RuYO₃(0 0 1) slab (space group Pnma), 5.1 Å film; r2SCAN meta-GGA; IP: 5.0 eV
CdRb₂CsF₅ (space group Immm); r2SCAN meta-GGA; crystallographic density D_x: 4.502 g/cc; average nearest-neighbor distance ⟨d_NN⟩: 2.457 Å; a-axis lattice constant: 4.407 Å; b: 6.519 Å; unit-cell parameter c: 13.13 Å; mean Rb–neighbor distance (7 nearest neighbors): 2.851 Å
W₂NbTaC₃ (space group R3m), B replacing C (B_C) (site 3 of 3), 1 in 12; r2SCAN meta-GGA; DOS within ~0.4 eV of E_F: 0.409 states/eV per atom
CsCl-type RhIn (space group Pm-3m), Cr substituting for Rh, 1 in 16; TPSS (remark: doubtful: it includes the strain energy of another functional's geometry); substitutional energy: 1.7 eV
SrHOBr(112̄0) slab (space group P6₃mc), 4.1 Å film; HSE06 hybrid DFT; calculated band gap: 5.5 eV
ZrPdSb₂, (100) film, about 8 Å thick (on the ordered crystal's own axes), with As for the outermost Sb; DFT (PBEsol) (remark: doubtful); DOS within ~0.2 eV of E_F: 0.733 states/eV per atom
Ga3Al3AsSb5 (space group Pm), In substituting for Ga (site 1 of 3), 1 in 6; MACE-MPA-0 (machine-learned potential); substitutional energy: 0.2 eV
Pd₃RuSi₃Ge (space group Pm); HSE06 hybrid DFT (remark: doubtful: it includes the strain energy of another functional's geometry); ΔH_mix relative to RuPd₃Ge₄ (Pm) and RuPd₃Si₄ (Pm): 15.19 meV per atom
Au₂Sb (space group P6₃/mmc), Ga replacing Sb (Ga_Sb), 1 in 8; r2SCAN+D3(BJ); DOS within ~0.4 eV of E_F: 0.347 states/eV per atom
Al₃Ca₃Si₂SbO₁₄ (space group P321), N replacing O (N_O) (next to 1 Al and 1 Si), 1 in 42; DFT (PBEsol) (remark: doubtful: the cell isn't fully relaxed); total spin magnetic moment of the cell: 1 μB; maximum local spin moment: 0.542 μB
Zn₂CdMg₃Se₆ (space group Cm), neutral missing Se atom (v_Se) (site 6 of 6), 36-atom cell, from the pure elements; DFT-LDA (remark: doubtful: it includes the strain energy of another functional's geometry); formation enthalpy: 4.0 eV
NiPtTa₄, (101) film, about 8 Å thick; HSE06 hybrid DFT; vacuum work function: 4.4 eV